Simulation summary

Task: estimate the TASK result for near-interfacial V_O in an amorphous Al2O3/InGa3Zn2O8 bilayer, both layers amorphous (4.9 Å from interface 1 in a-InGa3Zn2O8, coordinated by 1 Ga, 1 In and 1 Zn) (remark: one site in one model; shallow levels aren't counted; a lower structure may be missing).
Answer: most stable defect charge state with the Fermi energy at the amorphous InGa3Zn2O8 valence-band edge 2 e and q(E_F = E_CBM), a-InGa3Zn2O8 0.00 e

Q: What does HSE06 give for W on Hf's site near the interface of amorphous HfO2 on amorphous InGa3Zn2O8 (0.6 Å into the amorphous HfO2 from interface 2, at a site bonded to 6 O) (remark: one site in one model; shallow levels aren't counted)?
A: The most stable defect charge state with the Fermi energy at the amorphous InGa3Zn2O8 valence-band edge is 2 e and the q(E_F = E_CBM), a-InGa3Zn2O8 is 1 e.